Calculated properties

According to DFT (r2SCAN), La<sub>2</sub>MgSc in P4/mmm has an absorption of a small sphere in water (400 to 700 nm) of 17 μm²/μm³ and an absorption of a small sphere in water (700 to 1350 nm) of 4.9 μm²/μm³.
At the DFT (r2SCAN) level, Cu<sub>5</sub>Pt<sub>6</sub>Rh in Immm shows an energy of formation of -0.13 eV per atom.
At the DFT (r2SCAN) level, GeNSc<sub>4</sub>Sn in Cmcm shows a field gradient Vzz (N) of 2.48 ×10²¹ V/m², a field gradient's asymmetry (N) of 0.00, a quadrupole coupling size (N) of 1.23 MHz and a highest NQR line (N) of 0.920 MHz.
At the DFT (r2SCAN) level, GaHf<sub>5</sub>Sb<sub>3</sub> in P6<sub>3</sub>/mcm shows an electrons per atom (filled shells, Hf 5d) of 3.3, a band centre from the Fermi level (filled shells, Hf 5d) of -2.58 eV, an electrons per atom (filled shells, Ga 4s) of 1.1, a band centre from the Fermi level (filled shells, Ga 4s) of -7.17 eV, an electrons per atom (filled shells, Ga 4p) of 2.3 and a band centre from the Fermi level (filled shells, Ga 4p) of -3.17 eV.
At the DFT (r2SCAN) level, As<sub>2</sub>CaNiRh in P4/nmm shows a wavelength (dip in reflectance) of 670 nm and a reflectance (dip in reflectance) of 52 %.
At the DFT (r2SCAN) level, Al<sub>3</sub>CuNi<sub>12</sub> in P4/mmm shows a magnetisation of 0.32 T and a spin polarisation at Fermi level of -61 %.
At the DFT (r2SCAN) level, TiWMn2 in Fm-3m shows a plasma frequency of 3.66 eV, a rms Fermi velocity of 5.13 ×10⁵ m/s and a resistivity times mean free path of 20.3 ×10⁻¹⁶ Ω m².
According to DFT (r2SCAN), PbNb2F11 in Ibam has a plasma frequency of 0.37 eV, a rms Fermi velocity of 1.06 ×10⁵ m/s, a resistivity times mean free path of 404 ×10⁻¹⁶ Ω m², a lowest plasma frequency of 0.11 eV, a highest plasma frequency of 0.57 eV and a resistivity times mean free path along best axis of 180 ×10⁻¹⁶ Ω m².
At the r²SCAN+rVV10 level, CsGdS<sub>4</sub> in P4/nbm shows an electron density of states mass of 2.7 m_e, an effective density of conduction states at 300 K of 1.1e+20 per cm³, a distance to the next conduction band of its spin of 0.23 eV, a hole mass of 0.57 m_e, a hole density of states mass of 1.4 m_e and an effective density of valence states at 300 K of 4e+19 per cm³.
At the r²SCAN+rVV10 level, C<sub>8</sub>H<sub>20</sub>Br<sub>4</sub>N<sub>2</sub>Pb in P2<sub>1</sub>/c shows a mean Bader basin volume (N) of 12.9 Å³, a mean Bader basin volume (H) of 5.9 Å³, a mean Bader basin volume (Pb) of 24.9 Å³, a mean Bader basin volume (C) of 9.0 Å³ and a mean Bader basin volume (Br) of 41.4 Å³.
At the r²SCAN+rVV10 level, RhSe<sub>4</sub>V in P-1 shows a site moments (Rh) of -0.04 μB and a site moments (V) of 1.12 μB.
At the r²SCAN+SOC level, La<sub>2</sub>S<sub>3</sub> in R-3c shows a valence spin splitting of 0.00 meV, a valence spin splitting coefficient α of 0.00 eV Å, a conduction spin splitting of 0.00 meV and a conduction spin splitting coefficient α of 0.00 eV Å.
At the r²SCAN+U level, Fe<sub>2</sub>O<sub>4</sub>Tm in C2/m shows a bulk over shear modulus of 2.63, a longitudinal sound speed of 6.16 km/s, a transverse sound speed of 3.10 km/s, a mean sound speed of 3.47 km/s, a Debye temperature of 448 K and a minimum lattice thermal conductivity of 1.3 W/(m K).
At the DFT (r2SCAN) level, SSc<sub>2</sub>Si in R-3m shows a bulk modulus of 85 GPa.
According to DFT (r2SCAN), Hf<sub>4</sub>Ru<sub>5</sub>Y in P4/mmm has a wavelength (dip in reflectance) of 440 nm and a reflectance (dip in reflectance) of 43 %.
At the DFT (r2SCAN) level, CuGe<sub>4</sub>Rb<sub>3</sub> in Pmmn shows an electron density of states mass of 0.92 m_e, an effective density of conduction states at 300 K of 2.2e+19 per cm³, a distance to the next conduction band of 0.00 eV, a hole mass of 0.54 m_e, a hole density of states mass of 3.3 m_e and an effective density of valence states at 300 K of 1.5e+20 per cm³.
At the r²SCAN+rVV10 shifted to the HSE06 gap level, C<sub>10</sub>H<sub>6</sub>CdN<sub>10</sub>O<sub>6</sub> in C2/c shows a refractive index at long wavelengths of 1.81, an electronic permittivity of 3.28, a refractive index at 589 nm of 1.88, a birefringence at long wavelengths of 0.370, a birefringence at 589 nm of 0.436 and a Abbe number of 13.
At the DFT (r2SCAN) level, HfPd<sub>5</sub>Zr<sub>2</sub> in Pbam shows a mean Bader charge (Hf) of 1.76 e, a mean Bader charge (Zr) of 1.71 e and a mean Bader charge (Pd) of -1.03 e.
According to DFT (r2SCAN), AlV<sub>7</sub> in Cmmm has a nearest neighbours (V–V) of 2.47 Å and a nearest neighbours (V–Al) of 2.63 Å.
According to DFT (r2SCAN), AlCa<sub>6</sub>In<sub>5</sub> in Cmmm has a reflectance (450 nm) of 60 %, a reflectance (550 nm) of 56 %, a reflectance (633 nm) of 67 % and a reflectance (650 nm) of 67 %.
At the DFT (r2SCAN) level, cubic double perovskite CaO<sub>6</sub>Sr<sub>2</sub>W shows an electron density of states mass of 2.9 m_e, an effective density of conduction states at 300 K of 1.3e+20 per cm³, a distance to the next conduction band of 0.49 eV, a hole mass of 2.4 m_e, a hole density of states mass of 6.7 m_e and an effective density of valence states at 300 K of 4.3e+20 per cm³.
According to DFT (r2SCAN), MnNiSb2 in P-3m1 has a unscreened plasma energy of free electrons of 4.45 eV, a least unscreened plasma energy over polarisations of 3.93 eV, a lowest plasmon of 16.28 eV, a plasmonic quality −ε1/ε2 at 633 nm of 0.34, a sunlight absorbed by an opaque piece of 37 % and a daylight through a 10 nm film of 24 %.
According to DFT (r2SCAN), Ac<sub>2</sub>LaNpO<sub>8</sub> in P2/m has a hole mass (normal to the ab plane) of 0.77 m_e, a hole mass (along b) of 8.5 m_e and a hole mass (along a) of 13 m_e.
At the r²SCAN+rVV10 level, TlCu2BrCl2 in P21/m shows a nearest neighbours (Cu–Cl) of 2.31 Å, a nearest neighbours (Cu–Br) of 2.51 Å and a nearest neighbours (Tl–Cl) of 3.16 Å.